Relaxed structures from a DFT study of interstitial C near the interface of SiO2 on 4H-SiC(1-100)

They can include metastable forms and reference structures, such as a clean host or a free molecule. Learned potentials proposed many of the starting structures, and made any amorphous part.

A periodic cell (C81H4O69Si112, charge +2), relaxed in r2SCAN:
266
Lattice="12.3112 0 0 0 10.0772 0 -0.1149 0.7693 25.09" pbc="T T T"
Si 4.529 5.277 0.14
C 4.602 7.189 0.123
Si 7.622 5.163 0.151
C 7.761 7.068 0.174
C 1.5 7.18 0.207
H 3.038 10.031 0.158
Si 10.758 5.139 0.314
Si 1.489 5.291 0.281
C 10.748 7.031 0.343
C 6.076 4.575 1.029
Si 6.157 7.766 1.006
Si -0.002 2.654 1.124
Si 6.091 2.695 1.101
Si 3.032 2.786 1.098
C 9.158 4.538 1.102
Si 3.06 7.761 1.097
Si 12.295 7.754 1.138
C 12.256 9.634 1.144
C 6.151 9.651 1.106
C 9.196 9.651 1.134
Si 9.189 2.697 1.187
C -0.003 4.535 1.15
C 3.04 4.678 1.167
Si 9.216 7.752 1.156
C 3.046 9.63 1.182
Si 1.504 0.198 2.015
Si 4.594 0.206 1.993
Si 7.643 0.19 1.996
Si 10.749 0.187 2.006
C 1.532 2.089 2.017
C 4.556 2.104 1.99
C 7.634 2.081 2.036
C 10.75 2.077 2.042
Si 6.101 5.211 2.839
C 6.139 7.11 2.819
Si -0.014 5.196 2.914
Si 9.184 5.201 2.879
Si 3.049 5.255 2.922
C -0.012 7.097 2.91
C 3.056 7.144 2.9
C 9.21 7.102 2.922
Si 1.522 2.713 3.795
Si 4.567 2.715 3.776
Si 7.639 2.703 3.791
Si 10.759 2.701 3.799
C 1.516 4.602 3.829
C 4.587 4.605 3.793
C 7.645 4.58 3.77
C 10.733 4.579 3.788
Si 7.649 7.709 3.752
Si 10.765 7.708 3.78
Si 1.518 7.751 3.802
Si 4.602 7.755 3.76
C 1.499 9.64 3.812
C 4.599 9.645 3.792
C 7.624 9.61 3.763
C 10.779 9.609 3.778
Si 9.198 0.212 4.416
Si -0.022 0.202 4.707
Si 3.05 0.191 4.683
Si 6.118 0.202 4.687
C 3.047 2.086 4.694
C 6.114 2.088 4.685
C 9.202 2.058 4.698
C 12.284 2.092 4.706
Si 7.628 5.172 5.55
C 7.62 7.062 5.539
Si 1.516 5.239 5.6
Si 4.581 5.237 5.567
Si 10.768 5.176 5.563
C 1.512 7.135 5.597
C 4.598 7.137 5.561
C 10.789 7.069 5.563
C 9.197 9.258 5.99
Si 6.092 2.728 6.448
Si 9.2 7.421 6.413
Si 0.001 2.735 6.474
Si 3.045 2.717 6.466
Si 9.212 2.701 6.49
C -0.026 4.607 6.495
C 3.054 4.608 6.49
C 6.106 4.597 6.463
C 9.205 4.594 6.468
Si -0.022 7.74 6.507
Si 3.059 7.746 6.479
Si 6.125 7.738 6.474
C 3.05 9.635 6.471
C 6.148 9.642 6.482
C 12.27 9.645 6.505
C 9.233 9.988 7.022
C 4.584 2.084 7.335
C 1.505 2.088 7.366
C 7.637 2.145 7.378
C 10.786 2.16 7.424
Si 1.533 10.273 7.386
Si 4.57 10.269 7.365
Si 7.47 0.314 7.553
Si 10.966 0.326 7.592
Si 6.115 5.233 8.24
C 6.142 7.127 8.241
C 9.211 7.133 8.247
Si 3.054 5.234 8.285
Si 9.209 5.216 8.284
Si 12.271 5.237 8.289
C -0.035 7.131 8.288
C 3.062 7.13 8.268
Si 1.494 2.714 9.147
Si 4.589 2.719 9.099
C 7.652 4.62 9.113
C 4.595 9.628 9.134
Si 7.657 2.747 9.174
Si 10.762 2.756 9.239
C 1.492 4.602 9.157
C 4.607 4.606 9.172
C 10.732 4.633 9.227
Si 4.617 7.74 9.156
Si 7.662 7.748 9.162
Si 1.52 7.754 9.169
Si 10.745 7.751 9.197
C 1.506 9.644 9.169
C 7.659 9.641 9.221
C 10.785 9.649 9.261
C 3.054 2.061 9.933
C 6.105 2.085 9.985
C 9.199 2.103 10.042
Si 3.062 10.242 10.038
C -0.008 2.115 10.135
Si 6.093 10.28 10.067
Si 9.219 10.301 10.11
Si 0.015 10.289 10.161
Si 1.486 5.249 10.937
Si 7.644 5.254 10.875
C 1.519 7.141 10.942
C 4.666 7.127 10.936
C 7.684 7.151 10.942
Si 4.646 5.232 11
C 10.711 7.17 11
Si 10.722 5.279 11.05
Si 3.038 2.715 11.641
Si 6.061 2.693 11.752
Si 9.211 2.702 11.836
C 3.035 4.603 11.759
C 9.121 4.578 11.796
Si 3.112 7.712 11.794
Si -0.026 7.778 11.834
C 3.074 9.583 11.815
C 6.129 9.684 11.81
C 6.206 4.566 11.876
C -0.042 4.667 11.942
Si 6.171 7.809 11.855
Si 9.176 7.834 11.899
C -0.009 9.639 11.927
C 9.221 9.712 11.874
Si -0.01 2.775 11.966
C 4.512 2.101 12.618
C 1.614 2.065 12.678
C 7.603 2.127 12.659
C 10.738 2.103 12.745
Si 1.577 10.236 12.736
Si 4.582 10.289 12.701
Si 7.645 10.338 12.722
Si 10.766 10.307 12.839
O 8.694 4.96 13.163
O 3.29 6.94 13.24
O 12.228 7.115 13.326
Si 2.994 5.35 13.477
O 6.39 7.484 13.47
O 8.975 7.565 13.518
Si 7.152 4.467 13.559
Si 0.077 5.519 13.644
H 10.671 2.496 13.771
O 7.302 2.85 13.905
O 2.122 2.548 13.97
H 4.611 9.826 14.101
Si 3.767 2.789 14.162
O 1.564 5.267 14.208
O 7.605 9.71 14.222
O 4.014 4.417 14.336
O 1.739 9.73 14.255
Si 7.656 8.077 14.367
O 10.82 9.83 14.393
O 11.366 5.08 14.801
O 6.654 5.137 14.898
O 4.207 2.074 15.51
O 2.8 7.742 15.746
Si 1.762 8.995 15.7
O 7.647 7.783 15.949
Si 11.185 9.394 15.925
O 0.236 8.507 15.965
O 11.012 3.078 16.442
Si 11.318 4.668 16.373
Si 6.104 5.165 16.424
O 5.072 6.413 16.47
O 9.949 8.643 16.601
O 11.505 0.595 16.835
O 2.271 10.091 16.788
Si 4.194 2.835 16.948
Si 3.985 7.53 16.85
O 5.483 3.78 16.976
O 2.949 3.86 17.081
O 0.438 4.924 17.122
O 10.104 5.44 17.082
O 4.62 9.029 17.118
O 7.407 5.269 17.319
Si 8.505 8.331 17.26
Si 11.691 2.029 17.475
O 0.933 2.416 17.697
Si 1.523 3.922 17.823
Si 3.582 10.147 17.758
O 4.161 1.573 17.963
Si 8.801 5.524 18.041
O 7.765 9.625 17.95
O 3.236 7.1 18.224
O 8.686 7.135 18.372
O 11.029 2.163 18.935
O 8.915 4.354 19.175
O 3.183 9.584 19.226
O 1.793 4.326 19.361
Si 8.016 10.197 19.483
Si 3.326 8 19.571
O 9.593 9.786 19.591
O 7.888 1.775 19.773
O 4.811 7.75 20.152
Si 8.566 3.225 20.32
O 11.686 8.134 20.322
Si 11.281 2.146 20.535
O 2.081 7.578 20.484
O 7.016 9.304 20.459
Si 10.674 9.361 20.709
Si 1.195 4.321 20.858
O 0.201 3.06 21.03
Si 6.119 8.052 21.044
O 11.546 10.697 21.026
O 9.9 2.754 21.12
O 0.372 5.713 21.062
Si 0.596 7.319 21.052
O 6.949 6.662 21.215
O 7.781 4.153 21.441
O 2.441 4.129 21.919
O 9.672 8.97 21.915
Si 7.801 5.628 22.136
O 9.241 6.407 22.353
O 5.518 8.323 22.523
O 0.592 7.882 22.562
Si 9.374 7.885 23.035
O 2.936 8.938 23.071
Si 2.747 4.493 23.456
Si 1.406 8.781 23.598
Si 4.473 8.918 23.567
O 0.79 10.305 23.648
O 4.096 5.406 23.733
O 7.299 5.46 23.692
O 4.944 10.493 23.695
O 7.637 0.905 23.819
O 10.504 0.875 23.853
O 1.463 5.407 23.885
O 8.004 8.252 23.886
H 10.705 5.479 24
O 10.648 8.131 24.023
Si 12 1.041 24.508
Si 6.153 1.12 24.494
Si 9.07 1.206 24.54
O 2.862 3.254 24.552
O -0.082 2.658 24.74
O 5.948 2.727 24.718
O 9.081 2.825 24.782

A periodic cell (C81H4O69Si112, charge +3, net moment 1 μB), relaxed in r2SCAN:
266
Lattice="12.3112 0 0 0 10.0772 0 -0.1149 0.7693 25.09" pbc="T T T"
Si 7.607 5.184 0.14
Si 4.512 5.315 0.131
C 7.774 7.095 0.136
C 4.593 7.231 0.107
H 3.007 10.067 0.145
C 1.473 7.214 0.206
Si 10.737 5.156 0.308
Si 1.475 5.324 0.273
C 10.723 7.053 0.323
C 6.063 4.625 1.03
Si 6.129 7.832 1.005
Si 6.073 2.742 1.102
Si 12.288 2.679 1.129
Si 3.013 2.821 1.092
C 9.143 4.583 1.111
C 12.293 4.57 1.145
Si 3.04 7.802 1.094
C 6.144 9.707 1.107
C 9.172 9.702 1.146
Si 9.171 2.737 1.198
C 3.025 4.715 1.163
Si 9.2 7.828 1.188
Si 12.28 7.807 1.159
C 3.023 9.668 1.169
C 12.215 9.674 1.169
Si 1.482 0.228 2.019
Si 4.568 0.25 1.985
Si 7.628 0.268 2.023
C 1.516 2.12 2.015
C 4.538 2.146 1.985
C 10.728 2.107 2.048
C 7.615 2.156 2.045
Si 10.708 0.22 2.066
Si 6.088 5.269 2.838
C 6.111 7.169 2.795
Si 12.29 5.231 2.907
Si 3.036 5.287 2.919
Si 9.171 5.257 2.884
C 12.267 7.135 2.918
C 3.037 7.175 2.889
C 9.182 7.159 2.939
Si 7.595 7.855 3.679
Si 1.505 2.731 3.798
Si 10.744 2.717 3.799
Si 4.55 2.754 3.775
Si 7.623 2.774 3.808
C 1.504 4.624 3.826
C 4.579 4.647 3.789
C 10.728 4.598 3.765
C 7.636 4.678 3.796
Si 1.508 7.774 3.807
Si 4.573 7.8 3.751
Si 10.741 7.765 3.822
C 1.479 9.659 3.806
C 4.569 9.684 3.776
C 7.618 9.716 3.772
C 10.699 9.655 3.852
Si 9.138 0.265 4.643
Si 3.023 0.215 4.686
Si 12.264 0.199 4.71
Si 6.078 0.253 4.675
C 3.033 2.111 4.691
C 6.096 2.14 4.678
C 12.27 2.094 4.699
C 9.182 2.159 4.708
Si 10.883 5.146 5.516
C 4.586 7.156 5.545
C 7.596 7.371 5.501
Si 1.535 5.229 5.608
Si 4.583 5.26 5.568
Si 7.635 5.328 5.559
C 10.948 7.014 5.559
C 1.553 7.127 5.595
C 8.633 8.187 6.148
Si 6.109 2.754 6.446
C 9.034 9.573 6.378
Si -0.026 2.666 6.487
Si 3.035 2.722 6.469
Si 9.208 2.731 6.498
C -0.001 4.548 6.513
C 3.068 4.609 6.493
C 6.138 4.656 6.455
C 9.251 4.809 6.513
Si 0.061 7.74 6.52
Si 3.066 7.764 6.485
Si 6.031 7.843 6.48
C 12.258 9.617 6.486
C 3.025 9.651 6.47
C 6.068 9.705 6.462
Si 9.627 6.908 6.772
C 4.584 2.119 7.329
Si 4.544 0.229 7.364
Si 7.576 0.243 7.369
C 1.498 2.069 7.367
C 7.658 2.134 7.35
C 10.719 2.052 7.384
Si 10.705 10.182 7.384
Si 1.494 10.26 7.389
Si 6.127 5.244 8.244
C 6.173 7.139 8.219
Si -0.018 5.195 8.308
Si 3.069 5.226 8.291
C -0.012 7.098 8.305
C 3.083 7.121 8.266
Si 9.233 5.128 8.467
C 9.295 6.99 8.519
Si 1.5 2.685 9.147
Si 4.594 2.716 9.098
C 7.634 4.568 9.138
C 4.598 9.624 9.117
C 7.691 9.638 9.118
Si 7.654 2.691 9.16
Si 10.773 2.654 9.217
C 1.513 4.576 9.166
C 4.624 4.604 9.174
Si 1.545 7.733 9.181
Si 4.633 7.741 9.155
Si 7.685 7.75 9.179
C 1.508 9.617 9.16
C 10.752 9.606 9.18
C 10.78 4.536 9.265
Si 10.808 7.726 9.302
C 3.063 2.044 9.928
C 6.108 2.062 9.973
C 9.199 2.063 10.037
Si 3.066 10.224 10.031
Si 6.126 10.259 10.01
C 0.002 2.068 10.125
Si -0.006 10.249 10.105
Si 9.219 10.257 10.066
Si 1.507 5.224 10.948
Si 7.642 5.234 10.894
C 1.542 7.115 10.949
C 4.684 7.114 10.931
Si 4.656 5.221 11.004
C 7.688 7.133 10.953
Si 10.76 5.23 11.09
C 10.758 7.127 11.076
Si 3.05 2.692 11.638
Si 6.067 2.67 11.739
Si 9.228 2.665 11.819
C 3.054 4.58 11.763
C 9.126 4.553 11.811
Si 3.131 7.691 11.798
C 3.087 9.56 11.804
C 6.151 9.672 11.768
C 9.231 9.679 11.847
C 6.211 4.544 11.886
Si 0.015 7.752 11.874
Si 6.182 7.799 11.857
Si 9.191 7.804 11.915
C -0.005 9.614 11.895
Si 0.006 2.737 11.96
C -0.01 4.631 11.967
C 4.527 2.077 12.609
C 1.629 2.035 12.671
C 7.609 2.107 12.654
C 10.745 2.072 12.735
Si 1.584 10.209 12.717
Si 4.602 10.267 12.675
Si 7.663 10.311 12.698
Si 10.777 10.274 12.817
O 8.707 4.922 13.171
O 3.315 6.913 13.241
O 0.007 7.096 13.366
Si 3.022 5.324 13.486
O 6.383 7.479 13.473
O 8.968 7.536 13.53
Si 7.151 4.445 13.567
Si 0.121 5.493 13.67
H 10.675 2.461 13.763
O 7.342 2.821 13.893
O 2.138 2.513 13.963
H 4.646 9.797 14.072
Si 3.782 2.757 14.16
O 1.602 5.219 14.234
O 1.73 9.689 14.231
O 7.614 9.698 14.202
O 4.046 4.383 14.33
Si 7.65 8.068 14.371
O 10.822 9.798 14.37
O 11.379 5.074 14.804
O 6.661 5.111 14.905
O 4.222 2.052 15.511
Si 1.755 8.979 15.691
O 2.786 7.721 15.751
Si 11.18 9.392 15.916
O 7.635 7.785 15.952
O 0.227 8.503 15.971
O 11 3.089 16.45
Si 11.317 4.675 16.379
Si 6.099 5.153 16.431
O 5.059 6.394 16.467
O 9.937 8.657 16.598
O 11.5 0.609 16.803
O 2.272 10.091 16.758
Si 4.195 2.82 16.948
Si 3.973 7.511 16.855
O 5.485 3.765 16.983
O 2.947 3.842 17.075
O 0.44 4.927 17.123
O 10.103 5.457 17.079
O 4.608 9.01 17.12
O 7.403 5.273 17.322
Si 8.496 8.341 17.258
Si 11.683 2.031 17.47
O 0.922 2.418 17.708
Si 3.571 10.137 17.744
Si 1.523 3.921 17.82
O 7.754 9.636 17.944
O 4.158 1.558 17.963
Si 8.799 5.537 18.036
O 3.229 7.083 18.235
O 8.678 7.147 18.372
O 11.013 2.151 18.929
O 8.917 4.372 19.176
O 3.15 9.579 19.209
O 1.793 4.343 19.356
Si 8.008 10.215 19.47
Si 3.309 8.002 19.569
O 9.585 9.8 19.582
O 7.883 1.79 19.764
O 4.795 7.772 20.16
Si 8.563 3.236 20.308
O 11.679 8.148 20.315
Si 11.274 2.16 20.526
O 2.076 7.591 20.508
O 7.013 9.323 20.456
Si 10.675 9.382 20.688
Si 1.187 4.339 20.847
O 0.192 3.078 21.018
Si 6.106 8.08 21.036
O 11.541 10.712 21.028
O 9.893 2.767 21.117
O 0.362 5.729 21.068
Si 0.584 7.334 21.054
O 6.936 6.689 21.225
O 7.77 4.164 21.432
O 2.43 4.151 21.916
O 9.676 8.991 21.907
Si 7.781 5.634 22.121
O 9.227 6.418 22.35
O 5.518 8.368 22.523
O 0.552 7.912 22.568
Si 9.357 7.898 22.994
O 2.914 8.974 23.069
Si 2.734 4.524 23.447
Si 4.456 8.966 23.548
Si 1.383 8.816 23.591
O 4.085 5.438 23.73
O 7.29 5.48 23.685
O 0.759 10.333 23.669
O 4.925 10.539 23.695
O 7.621 0.941 23.824
O 10.478 0.906 23.861
O 1.454 5.446 23.877
O 8.009 8.291 23.896
H 10.681 5.508 23.99
O 10.586 8.184 24.051
Si 11.97 1.075 24.523
Si 6.135 1.17 24.491
Si 9.05 1.253 24.545
O 2.845 3.289 24.549
O -0.107 2.691 24.745
O 5.939 2.777 24.718
O 9.06 2.871 24.79

A periodic cell (C81H4O69Si112, charge +3, net moment 1 μB), relaxed in r2SCAN:
266
Lattice="12.3112 0 0 0 10.0772 0 -0.1149 0.7693 25.09" pbc="T T T"
Si 7.641 5.184 0.144
Si 4.546 5.31 0.136
C 7.813 7.095 0.141
C 4.641 7.226 0.131
C 1.514 7.215 0.208
H 3.07 10.063 0.156
Si 10.769 5.155 0.306
Si 1.502 5.323 0.274
C 10.768 7.053 0.303
C 6.095 4.621 1.037
Si 6.183 7.823 1.032
Si 0.013 2.688 1.132
Si 6.117 2.735 1.107
Si 3.047 2.813 1.087
C 9.174 4.585 1.111
Si 3.079 7.797 1.1
C 6.208 9.699 1.128
C 9.235 9.708 1.131
Si 9.216 2.742 1.198
C 0.011 4.576 1.152
C 3.054 4.708 1.158
Si 0.008 7.812 1.155
Si 9.249 7.834 1.167
C 3.074 9.661 1.18
C 12.265 9.681 1.162
Si 1.528 0.229 2.019
Si 4.624 0.232 1.99
Si 7.708 0.266 2.027
C 1.554 2.121 2.014
C 4.578 2.124 1.978
C 7.66 2.155 2.049
Si 10.763 0.236 2.065
C 10.769 2.126 2.054
Si 6.126 5.26 2.845
C 6.18 7.164 2.849
Si -0.011 5.237 2.921
Si 3.047 5.28 2.908
Si 9.211 5.262 2.884
C -0.006 7.138 2.911
C 3.076 7.171 2.895
C 9.252 7.16 2.899
Si 7.724 7.853 3.693
Si 1.532 2.73 3.798
Si 4.577 2.721 3.757
Si 10.773 2.748 3.815
Si 7.689 2.775 3.811
C 1.524 4.624 3.826
C 4.592 4.601 3.753
C 10.743 4.638 3.802
C 7.66 4.681 3.801
Si 1.53 7.774 3.807
Si 4.616 7.779 3.763
Si 10.786 7.783 3.813
C 1.53 9.659 3.805
C 4.644 9.67 3.804
C 7.73 9.714 3.778
C 10.772 9.666 3.829
Si 6.196 0.279 4.613
Si 0.004 0.216 4.712
Si 3.074 0.198 4.684
Si 9.258 0.248 4.706
C -0.009 2.113 4.702
C 3.065 2.091 4.687
C 9.225 2.14 4.706
C 6.138 2.161 4.679
Si 4.445 5.137 5.505
C 4.408 7.008 5.515
C 7.724 7.39 5.536
Si 1.48 5.229 5.608
Si 7.675 5.313 5.572
Si 10.746 5.261 5.584
C 1.477 7.127 5.595
C 10.762 7.15 5.585
C 6.691 8.248 6.148
C 6.311 9.625 6.368
Si -0.021 2.724 6.483
Si 3.038 2.665 6.474
Si 6.129 2.728 6.465
Si 9.229 2.758 6.481
C 3.01 4.548 6.508
C 12.256 4.611 6.497
C 9.19 4.665 6.474
C 6.073 4.769 6.494
Si 2.982 7.735 6.497
Si -0.028 7.764 6.508
Si 9.315 7.842 6.509
C 3.079 9.616 6.465
C -0.001 9.651 6.489
C 9.284 9.705 6.49
Si 5.745 6.915 6.71
C 4.619 2.047 7.318
Si 4.639 10.192 7.34
Si 10.804 0.235 7.408
Si 7.779 0.258 7.378
C 1.501 2.068 7.365
C 7.678 2.141 7.354
C 10.76 2.13 7.398
Si 1.528 10.259 7.389
C 9.197 7.144 8.249
Si 3.03 5.191 8.305
Si 9.211 5.249 8.278
Si 12.254 5.229 8.293
C 3.046 7.095 8.281
C 12.262 7.122 8.286
Si 6.104 5.117 8.419
C 6.085 6.98 8.458
Si 4.582 2.649 9.109
Si 1.484 2.684 9.147
C 7.684 4.568 9.138
C 4.615 9.586 9.119
C 7.681 9.639 9.12
Si 7.68 2.694 9.164
Si 10.759 2.724 9.204
C 4.562 4.528 9.214
C 1.474 4.576 9.163
C 10.717 4.615 9.22
Si 1.494 7.733 9.18
Si 4.562 7.709 9.238
Si 7.678 7.749 9.177
Si 10.732 7.757 9.201
C 1.506 9.616 9.159
C 10.766 9.646 9.173
C 3.045 2.018 9.931
C 6.116 2.055 9.973
C 9.207 2.071 10.036
Si 3.057 10.206 10.027
Si 6.137 10.251 10.012
C -0.017 2.094 10.12
Si -0.018 10.267 10.107
Si 9.231 10.267 10.066
Si 1.469 5.224 10.947
Si 7.644 5.235 10.893
C 1.505 7.115 10.947
C 7.679 7.134 10.949
Si 4.619 5.197 11.048
Si 10.716 5.255 11.042
C 4.632 7.094 10.993
C 10.701 7.148 10.998
Si 3.028 2.682 11.641
Si 6.059 2.665 11.74
Si 9.218 2.672 11.82
C 3.009 4.57 11.778
C 9.113 4.555 11.81
Si 3.08 7.686 11.832
Si -0.04 7.757 11.832
C 3.072 9.556 11.806
C 6.139 9.664 11.77
C 9.221 9.687 11.845
C 6.2 4.54 11.882
C 12.253 4.641 11.943
Si 6.165 7.791 11.863
Si 9.174 7.814 11.901
C -0.022 9.619 11.891
Si -0.018 2.747 11.954
C 4.511 2.077 12.609
C 1.605 2.033 12.673
C 7.599 2.104 12.652
C 10.731 2.076 12.737
Si 1.563 10.207 12.718
Si 4.589 10.264 12.675
Si 7.653 10.311 12.697
Si 10.764 10.28 12.819
O 8.695 4.925 13.174
O 3.233 6.909 13.274
O 12.224 7.094 13.324
Si 2.957 5.315 13.502
O 6.383 7.471 13.475
O 8.968 7.542 13.519
Si 7.144 4.441 13.566
Si 0.051 5.497 13.647
H 10.664 2.468 13.764
O 7.327 2.818 13.894
O 2.119 2.505 13.965
H 4.636 9.794 14.073
Si 3.761 2.758 14.162
O 1.527 5.213 14.226
O 1.728 9.68 14.229
O 7.608 9.696 14.2
O 3.996 4.387 14.341
Si 7.653 8.066 14.367
O 10.817 9.807 14.374
O 11.328 5.077 14.798
O 6.633 5.104 14.898
O 4.215 2.057 15.511
Si 1.751 8.977 15.693
O 2.78 7.719 15.767
O 7.636 7.783 15.948
Si 11.176 9.393 15.916
O 0.223 8.502 15.967
O 10.994 3.085 16.446
Si 11.306 4.673 16.373
Si 6.095 5.151 16.431
O 5.064 6.4 16.473
O 9.937 8.649 16.597
O 11.494 0.604 16.814
O 2.267 10.091 16.76
Si 4.188 2.824 16.948
Si 3.976 7.513 16.861
O 5.479 3.769 16.99
O 2.942 3.848 17.074
O 0.435 4.925 17.105
O 10.107 5.456 17.097
O 4.607 9.015 17.119
O 7.411 5.263 17.305
Si 8.495 8.336 17.256
Si 11.681 2.032 17.469
O 0.921 2.42 17.699
Si 3.568 10.14 17.744
Si 1.516 3.925 17.813
O 7.761 9.635 17.946
O 4.151 1.562 17.963
Si 8.795 5.533 18.04
O 3.244 7.083 18.247
O 8.667 7.143 18.372
O 11.021 2.164 18.932
O 8.907 4.372 19.183
O 3.156 9.582 19.212
O 1.782 4.349 19.349
Si 8.023 10.211 19.471
Si 3.325 8.007 19.576
O 9.602 9.798 19.577
O 7.895 1.785 19.77
O 4.811 7.783 20.169
Si 8.569 3.232 20.315
O 11.7 8.152 20.325
Si 11.285 2.166 20.529
O 2.097 7.591 20.519
O 7.036 9.318 20.462
Si 10.691 9.386 20.687
Si 1.198 4.343 20.849
O 0.203 3.082 21.028
Si 6.129 8.075 21.04
O 11.556 10.717 21.024
O 9.903 2.77 21.121
O 0.377 5.735 21.081
Si 0.605 7.339 21.064
O 6.952 6.68 21.221
O 7.779 4.155 21.445
O 2.449 4.157 21.912
O 9.689 8.994 21.903
Si 7.797 5.63 22.124
O 9.244 6.415 22.346
O 5.555 8.357 22.534
O 0.587 7.921 22.577
Si 9.375 7.896 22.988
O 2.963 8.967 23.084
Si 2.76 4.526 23.444
Si 1.427 8.82 23.595
Si 4.504 8.957 23.567
O 4.11 5.443 23.731
O 7.31 5.483 23.691
O 0.814 10.342 23.666
O 4.977 10.528 23.717
O 7.673 0.941 23.825
O 10.532 0.915 23.849
O 1.477 5.443 23.88
O 8.031 8.29 23.894
H 10.71 5.5 23.99
O 10.615 8.181 24.034
Si 12.022 1.084 24.518
Si 6.192 1.161 24.503
Si 9.105 1.261 24.537
O 2.881 3.288 24.543
O -0.065 2.7 24.746
O 5.987 2.768 24.725
O 9.106 2.877 24.788
